Calculated properties

| formula | symmetry | functional | PBEsol band gap excluding f states (at the Hubbard-I valence) [eV] |
|---|---|---|---|
| Al4CePt4 | No. 129 | PBEsol | 0.0 |
| NaO2Yb | No. 166 | PBEsol | 4.0 |
| Al2Ga2Sm | No. 139 | PBEsol | 0.0 |
| Bi3Sm4 | No. 220 | PBEsol | 0.0 |
| UIr2Be2 | I4/mmm | PBEsol | 0.0 |
| LaSbSm | No. 139 | PBEsol | 0.0 |
| C3TaU2 | No. 166 | PBEsol | 0.0 |
| Ba2EuSbO6 | I4/m | PBEsol | 4.0 |